First-principles data

Q: What does HSE06-D3(BJ)//r²SCAN+rVV10 give for the reaction GeCl3* + H* → GeCl2* + HCl(g) (elimination from an adsorbed fragment; the group's Cl leaves with the other site's H) at neighbouring atoms of two dimers in one row (Ge-GeCl3 and Ge-H) on hydrogen-passivated (2×1) reconstruction of the germanium (001) surface, outside the reaction site (2.56 nm² cell) (remark: not checked against measurements)?
A: The energy change of reaction to the separated products at the most favorable site identified is 1.45 eV.

Q: What does ωB97M-V//ωB97X-D3(BJ) give for the gas-phase protolysis TaHCp2Cl2 + HCl → TaCp2Cl3 + H2 (remark: this method missed its lab check on activation energies)?
A: The ΔH‡(298 K) relative to separated reactants on the singlet surface is 96.5 kJ/mol.

Task: estimate the HSE06 result for N replacing O in amorphous Al$_{2}$O$_{3}$ between ruthenium (0001) electrodes (5.6 Å from the electrode's outer plane at interface 1, in the amorphous Al2O3, at a site bonded to 3 Al, 10.5×10¹³ per cm²) (remark: one site in one model; run without spin).
Answer: charge state at the electrode Fermi level -1 e, Bader charge transfer from defect to electrode, in electrons gained by the electrode -0.32, distance from the N atom to its nearest bonded neighbour, Al 1.880 Å and net Bader charge of the N atom -2.44 e

Task: estimate the rev-vdW-DF2 result for an ordered monolayer of the phosphonic acid C6H2F5O3P (R-PO(OH)2 → RPO3H* + H*, R = pentafluorophenyl, H* on a surface anion) on bare GaN(10-10) (3.04 molecules per nm², 1 per cell) (remark: protons moved, so the layer isn't quite the equation's product).
Answer: mean number of surface anchoring bonds 2 per molecule and mean O_ads–Ga_surf bond length 1.85 Å

Q: What does BEEF-vdW on rev-vdW-DF2 geometries give for an ordered monolayer of the alcohol C4H10O (R-OH → RO* + H*, R = butyl, H* on a surface anion) on bare rutile GeO$_{2}$(110) (3.74 molecules per nm², 2 per cell) (remark: this kind of calculation missed its lab check; sensitive to the slab's thickness; such changes were mostly too negative; protons moved, so the layer isn't quite the equation's product)?
A: The work function change upon coating (vacuum level shift, no band bending) is -2.25 eV.

Q: What does PBE0-D3(BJ)//ωB97X-D3(BJ) give for the homogeneous gas-phase protolytic reaction between WO(CH$_{3}$O)$_{2}$Cl$_{2}$ and CH$_{3}$OH producing WO(CH$_{3}$O)$_{3}$Cl and HCl (remark: the same calculation in ωB97M-V missed its lab check on activation energies; the saddle lies below the separated products)?
A: The ΔH‡(298 K) relative to separated reactants on the singlet surface is -10.8 kJ/mol.

Q: What does r2SCAN give for an extra Y atom in organosilicate glass (SiCOH) with one methyl group to each Si (charge +2, mean over cells' lowest sites) (remark: the glass is a bond-switching model)?
A: The Bader charge of Y is 1.75 e and the spin moment of the whole cell (N↑ − N↓) is 1 μ_B.

Task: estimate the r²SCAN+rVV10//rev-vdW-DF2 result for the reaction Co(acac)2* → Co(CH3C(O)CHC(CH2)O)(acac)* + H* on Co/Si-terminated CoSi(100) precovered with 5.1 CH3 per nm² (1.56 nm² cell, acac: acetylacetonate) (remark: the same calculation in rev-vdW-DF2 missed its lab check on clean surfaces' barriers; the energy of spin polarization is rev-vdW-DF2's; the slab's lower magnetic state isn't used; may be off by tenths of an eV, from the treatment of spin; may be bound too weakly, as this method favours another spin; it binds differently on the clean surface).
Answer: difference in gas-referenced transition-state energy between the covered and clean surfaces (covered − clean) 2.91 eV

Q: What does r²SCAN+rVV10 give for the reaction Ga(tfac)2* + F* + Htfac(g) → Ga(tfac)3* + HF(g) (tfac = trifluoroacetylacetonate) at a top Ga atom (originally bonded to 3 F and 2 O) on fluorinated beta-Ga$_{2}$O$_{3}$(010), 11.6 F/nm² (1.37 nm² cell) (remark: not checked against measurements; a state may be metastable; crowded by its periodic images; the surface is metastable, as it has a lower form)?
A: The ΔE$_{uptake}$ of the ligand is 0.83 eV.

Task: estimate the optB86b-vdW result for a bilayer of ZrSSe (Se-Zr-S from the bottom) on HfSe$_{2}$ in AbC BaC stacking (sites lettered from the bottom, anions in capitals, strained to a common lattice) (remark: not checked against measurements).
Answer: dipole potential step (upper vacuum relative to lower vacuum) -87.9 mV, interlayer shear mode (SM) frequency for rigid layers 13.8 cm⁻¹ and rigid-layer compressional mode frequency 31.2 cm⁻¹

Task: estimate the HSE06-D3(BJ) on r²SCAN+rVV10 geometries result for an antiparallel bilayer of CdI2-type ZnBr2 on HfSe2 midway between AbC AcB and AbC BaC stacking (sites lettered from the bottom, anions in capitals, strained to a common lattice) (remark: not checked against measurements; sensitive to the layer spacing, which this method didn't relax).
Answer: stacking energy with respect to AbC AcB 22.36 meV per unit cell

Q: What does RPBE//r²SCAN+rVV10 give for the reaction HF(g) → F(surface) + 1/2 H2(g) on initially unpassivated silver (111) surface with fluorine adsorbed to an areal density of 6.9 atoms/nm² (0.86 nm² cell) (remark: r2SCAN+rVV10 missed its lab check)?
A: The integral reaction energy at this coverage, averaged from zero coverage is 0.64 eV.

Task: estimate the rev-vdW-DF2 result for an isolated Mo adatom on clean β-Si$_{3}$N$_{4}$(0001) (remark: the same calculation in r2SCAN+rVV10 missed its lab check on metal adatoms; the surface is metastable, as it has a lower form).
Answer: energy of adsorption from the free atom (negative for stable adsorption) -5.908 eV

Task: estimate the HSE06 ΔSCF on r²SCAN+rVV10 geometries result for an O atom (in C5H10O2; bonded to H and C; donating an H bond to O) of reacted tBuCOOH (turned into C6H13O2 (with CH3 from the slab, on Si)) on amorphous SiO2 with 2.1 OSiMe3 and 2.1 OH per nm² (coverage 0.69 per nm²) (remark: its lab check passed, but had no case like this; one small patch, and a learned potential made the glass; the surface is metastable, as it has a lower form; other products may be lower).
Answer: E$_{B}$(O 1s) (adsorbate-free surface E$_{vac}$ = 0, calibrated to one experimental line) 537.09 eV and XPS chemical shift of O 1s from the substrate component -0.45 eV

Q: What does r2SCAN give for monoclinic Hf$_{0.25}$Zr$_{0.75}$O$_{2}$, space group P21/c, with Si substituted on 3.12% of the cation sublattice (stress-free, one quasi-random Zr24Hf7SiO64 cell) (remark: not checked against measurements)?
A: The smallest of the three pseudocubic lattice parameters is 5.161 Å, the intermediate pseudocubic lattice parameter is 5.180 Å and the length of the longest pseudocubic cell edge is 5.350 Å.

Q: What does r²SCAN on PBEsol geometries give for randomly distributed substitutional Nb on Sc sites in cubic scandium trialuminide (Al$_{3}$Sc) (Pm$\bar{3}$m) (2.9 per 100 lattice sites, or 12% of the Sc sites)?
A: The Fermi-level DOS per atom is 0.29 states/(eV atom).